formula	symmetry	case	method	result	experiment
HgNa$_{2}$Br$_{2}$Cl$_{2}$	Cmmm	-	r²SCAN	density ρ 4.203 g/cm3; mean nearest-neighbour (NN) spacing 2.796 Å; a-axis lattice constant 7.852 Å; b 12.08 Å; length of lattice vector c 3.975 Å; mean separation ⟨d⟩ between bromine and its 4 closest neighbors 2.905 Å	-
Ti6CuSn2	P-62m	-	r²SCAN	density ρ 6.128 g/cm3; mean nearest-neighbour (NN) spacing 2.681 Å; a-axis lattice constant 7.383 Å; length of lattice vector c 3.376 Å; average Cu-site bond length (6 nearest neighbors) 2.481 Å	-
AlNiMnW	F$\bar{4}$3m	-	r²SCAN	density ρ 10.70 g/cm3; mean nearest-neighbour (NN) spacing 2.538 Å; a-axis lattice constant 5.862 Å; average Ni-site bond length (8 nearest neighbors) 2.538 Å	-
YK$_{2}$O$_{6}$I	Fm$\bar{3}$m	(001) biaxial strain, ε = +1%	HSE06	density ρ 4.599 g/cm3; mean nearest-neighbour (NN) spacing 2.118 Å; shortest Y–neighbor distance in the first coordination shell 2.221 Å; distance from yttrium to the furthest atom in its first coordination sphere 2.270 Å; ε$_{⊥}$ (normal to the (001) plane) -0.410 %	-
In$_{2}$Y$_{2}$SeS$_{5}$	P1	-	r²SCAN	density ρ 4.376 g/cm3; mean nearest-neighbour (NN) spacing 2.601 Å; a-axis lattice constant 6.798 Å; b 6.832 Å; length of lattice vector c 7.164 Å; mean separation ⟨d⟩ between selenium and its 4 closest neighbors 2.799 Å	-
ordered Hf$_{1.5}$Ti$_{0.5}$Pb	Fmm2	-	PBEsol	density ρ 12.63 g/cm3; mean nearest-neighbour (NN) spacing 2.821 Å; a-axis lattice constant 5.715 Å; b 9.389 Å; length of lattice vector c 9.782 Å; average Pb-site bond length (10 nearest neighbors) 2.943 Å	-
Ag4Cu3AuSb4	I-42m	-	r²SCAN	density ρ 9.276 g/cm3; mean nearest-neighbour (NN) spacing 2.757 Å; a-axis lattice constant 6.028 Å; length of lattice vector c 12.87 Å; mean separation ⟨d⟩ between copper and its 12 closest neighbors 2.855 Å; mean separation ⟨d⟩ between gold and its 12 closest neighbors 2.897 Å	-
LuSi	Cmcm	-	r²SCAN	density ρ 8.501 g/cm3; mean nearest-neighbour (NN) spacing 2.668 Å; a-axis lattice constant 4.136 Å; b 10.23 Å; length of lattice vector c 3.749 Å; average Lu-site bond length (7 nearest neighbors) 2.917 Å	density = 8.461 g/cm³ (X-ray), a = 4.15, c = 3.75 Å (on the paper's own axes)